Calculated properties

formula & symmetry & case & theory & remark & highest zone-center phonon frequency [cm⁻¹] \\
\hline
NiRb2Te2 & No. 71 & [010] axis strained uniaxially by -1% & MACE-MPA-0 (machine-learned potential) & without LO-TO splitting & 223 \\